First-principles data

## CeHg₂I₈Rb [P1̄]
r2SCAN+U results
nearest neighbours (Hg–I): 2.72 Å
nearest neighbours (Ce–I): 3.06 Å
nearest neighbours (Rb–I): 3.61 Å

## Fe13Si2 [C2/m]
r2SCAN meta-GGA results
nearest neighbours (Fe–Fe): 2.41 Å
nearest neighbours (Fe–Si): 2.46 Å